{"compound": "native oxide of molybdenum, modeled as amorphous MoO3 with 4.1 OH per nm²", "system": "reaction Ru(tmm)(CO)3 → Ru(tmm)(CO)2* + CO (Ru(tmm)(CO)3 = tricarbonyl(trimethylenemethane)ruthenium) at a full inhibitor layer of acetic acid (bound by AcOH + OH* → C2H3O2* + H2O; 4.1 per nm²), 1.46 nm² cell, gas at 10 Pa", "method": "transition-state theory on HSE06-D3(BJ)//r2SCAN+rVV10", "remark": "not checked against measurements; a structure isn't fully relaxed; one patch of a glass that a learned potential made; the reference layer relaxed to a lower form; with estimated vibrations", "Ea,des of the gaseous product at 250 °C (Arrhenius) [eV]": 0.20, "decadic logarithm of the rate constant for release of the gaseous product from the surface in s⁻¹ at 250 °C": 12.0}
{"compound": "amorphous HfO2 with 6.7×10¹⁴ OH/cm²", "system": "reaction OH* + triazole → C2H2N3* + H2O (triazole = 1,2,4-triazole), 1.19 nm² cell, gas at 10 Pa", "method": "transition-state theory on r2SCAN+rVV10", "remark": "not checked against measurements; one patch of a glass that a learned potential made", "Ea,des of the gaseous product at 250 °C (Arrhenius) [eV]": 0.68, "log₁₀ of the Arrhenius prefactor for desorption of the gaseous reaction product, in s⁻¹, at 250 °C": 17.2, "decadic logarithm of the rate constant for release of the gaseous product from the surface in s⁻¹ at 250 °C": 10.6}
{"compound": "amorphous TiO2 with 4.1 OH per nm²", "system": "reaction [C6H5N]H* + Ru(EtCp)2 → [C6H5N]Ru(EtCp)* + EtCpH (Ru(EtCp)2 = bis(ethylcyclopentadienyl)ruthenium) at a full inhibitor layer of aniline (bound by aniline + OH* → C6H6N* + H2O; 2.7 per nm²), 1.46 nm² cell, gas at 10 Pa", "method": "transition-state theory on HSE06-D3(BJ)//r2SCAN+rVV10", "remark": "not checked against measurements; one patch of a glass that a learned potential made; the separated products may be too high; with estimated vibrations", "Ea,des of the gaseous product at 250 °C (Arrhenius) [eV]": 0.75, "decadic logarithm of the rate constant for release of the gaseous product from the surface in s⁻¹ at 250 °C": 11.0}
{"compound": "a-Si3N4 slab terminated by NH2 (4.3 nm⁻²) and NH (4.3 nm⁻²)", "system": "reaction N-H* + AlMe2(OiPr) → N-AlMe2* + iPrOH (AlMe2(OiPr) = isopropoxodimethylaluminium), 1.16 nm² cell, gas at 10 Pa", "method": "transition-state theory on ωB97M-V//r2SCAN+rVV10", "remark": "not checked against measurements; its edge-sharing tetrahedra may be unusually reactive; one patch of a glass that a learned potential made; the slab has a lower form", "Ea,des of the gaseous product at 250 °C (Arrhenius) [eV]": 0.81, "decadic logarithm of the rate constant for release of the gaseous product from the surface in s⁻¹ at 250 °C": 9.6}
{"compound": "amorphous Ta2O5 with 4.7×10¹⁴ OH/cm²", "system": "reaction O-H* + Hf(NEtMe)4 → O-Hf(NEtMe)3* + HNEtMe (Hf(NEtMe)4 = tetrakis(ethylmethylamido)hafnium), 1.27 nm² cell, gas at 10 Pa", "method": "transition-state theory on ωB97M-V//r2SCAN+rVV10", "remark": "not checked against measurements; an upper limit; one patch of a glass that a learned potential made; the slab has a lower form", "Ea,des of the gaseous product at 250 °C (Arrhenius) [eV]": 0.99, "decadic logarithm of the rate constant for release of the gaseous product from the surface in s⁻¹ at 250 °C": 8.7}
{"compound": "methylated amorphous SiO2 with 2.8 Si-CH3/nm² and 1.4 OH/nm² (model of SiOCH)", "system": "reaction O-H* + SiCl4 → O-SiCl3* + HCl, 1.45 nm² cell, gas at 10 Pa", "method": "transition-state theory on optB88-vdW//r2SCAN+rVV10", "remark": "not checked against measurements; one patch of a glass that a learned potential made; the slab may have a lower form", "Ea,des of the gaseous product at 250 °C (Arrhenius) [eV]": 0.24, "decadic logarithm of the rate constant for release of the gaseous product from the surface in s⁻¹ at 250 °C": 11.5}
{"compound": "NH2/NH3-terminated AlN(0001), with NH2 on 3/4 and NH3 on 1/4 of the topmost Al atoms", "system": "reaction N-H* + MoO2Br2 → N-MoO2Br* + HBr, 1.00 nm² cell, gas at 10 Pa", "method": "transition-state theory on r2SCAN+rVV10", "remark": "not checked against measurements; the adsorbed by-product has given its proton to another atom; the polar slab has an unscreened field", "Ea,des of the gaseous product at 250 °C (Arrhenius) [eV]": 0.53, "log₁₀ of the Arrhenius prefactor for desorption of the gaseous reaction product, in s⁻¹, at 250 °C": 15.9, "decadic logarithm of the rate constant for release of the gaseous product from the surface in s⁻¹ at 250 °C": 10.8}
{"compound": "amorphous Al2O3 with 7.2×10¹⁴ OH/cm²", "system": "reaction C4H7O2* + H* → nPrCOOH at a full inhibitor layer of butanoic acid (bound by nPrCOOH + OH* → C4H7O2* + H2O; 4.5 per nm²), 1.11 nm² cell", "method": "transition-state theory on rev-vdW-DF2//r2SCAN+rVV10", "remark": "r2SCAN+rVV10 missed its lab check on layers' densities and losses; one patch of a glass that a learned potential made; other bonds change too; the slab has a lower form", "Ea,des of the gaseous product at 250 °C (Arrhenius) [eV]": 1.29, "decadic logarithm of the rate constant for release of the gaseous product from the surface in s⁻¹ at 250 °C": 6.5}
{"compound": "hydroxylated monoclinic ZrO2(-111) with 4.5 bridging OH nm⁻²", "system": "reaction O-H* + SiMe3(NMe2) → O-SiMe3* + HNMe2 (SiMe3(NMe2) = (dimethylamino)trimethylsilane), 1.33 nm² cell, gas at 10 Pa", "method": "transition-state theory on HSE06-D3(BJ)//r2SCAN+rVV10", "remark": "not checked against measurements", "Ea,des of the gaseous product at 250 °C (Arrhenius) [eV]": 0.41, "decadic logarithm of the rate constant for release of the gaseous product from the surface in s⁻¹ at 250 °C": 12.0}
{"compound": "clean ruthenium (0001) surface", "system": "reaction C3H7O* → C3H6O + H* at a full inhibitor layer of isopropanol (bound by iPrOH → C3H7O* + ½ H2; 3.8 per nm²), 1.57 nm² cell", "method": "transition-state theory on r2SCAN+rVV10", "remark": "this method missed its lab check on layers' densities and losses", "Ea,des of the gaseous product at 250 °C (Arrhenius) [eV]": 0.84, "log₁₀ of the Arrhenius prefactor for desorption of the gaseous reaction product, in s⁻¹, at 250 °C": 17.3, "decadic logarithm of the rate constant for release of the gaseous product from the surface in s⁻¹ at 250 °C": 9.3}
{"compound": "clean TiN (100) facet", "system": "reaction [C2H5O]* + HfCl4 → Cl* + [C2H5O]HfCl3 at a full inhibitor layer of ethanol (bound by EtOH → C2H5O* + ½ H2; 6.7 per nm²), less one molecule per cell,, 1.78 nm² cell, gas at 10 Pa", "method": "transition-state theory on optB88-vdW//r2SCAN+rVV10", "remark": "not checked against measurements; in the adsorbed product the ligand only bridges to the surface; with estimated vibrations", "Ea,des of the gaseous product at 250 °C (Arrhenius) [eV]": 1.45, "decadic logarithm of the rate constant for release of the gaseous product from the surface in s⁻¹ at 250 °C": 4.8}
{"compound": "amorphous Si2N2O surface model with NH2, OH and NH groups at respective areal densities of 1.7, 3.4 and 3.4 nm⁻²", "system": "reaction N-H* + GeCl4 → N-GeCl3* + HCl, 1.18 nm² cell, gas at 10 Pa", "method": "transition-state theory on rev-vdW-DF2//r2SCAN+rVV10", "remark": "not checked against measurements; its edge-sharing tetrahedra may be unusually reactive; one patch of a glass that a learned potential made; the slab has a lower form", "Ea,des of the gaseous product at 250 °C (Arrhenius) [eV]": 0.31, "decadic logarithm of the rate constant for release of the gaseous product from the surface in s⁻¹ at 250 °C": 12.1}